Simulation summary

[r²SCAN+rVV10] adsorbate-free Si(001)-2×1 with SB steps in the rebonded configuration, reaction SiH4(g) → SiH3* + H* (dissociative adsorption) at two neighbouring rebonded atoms at a step's foot (bare Si and bare Si), A = 4.73 nm² per surface cell (remark: not checked against measurements; the steps were kept buckled, though a level form with spins is lower in some methods): adsorption energy before reaction (negative if bound) = -0.44 eV
[rev-vdW-DF2//r²SCAN+rVV10] α-cristobalite SiO2(101) with 4.9 single silanols per nm², reaction O-H* + SiMeCl3 → O-SiMeCl2* + HCl (first ligand exchange), 1.63 nm² cell (remark: not checked against measurements): adsorption energy before reaction (negative if bound) = -0.45 eV, reaction energy (from the separated reactants to the separated products) = -0.39 eV, reaction energy (from the separated reactants to the separated products, at the best site found) = -0.47 eV, reaction energy (from the separated reactants to the adsorbed products, before desorption) = -0.83 eV, desorption energy of the gaseous product = 0.45 eV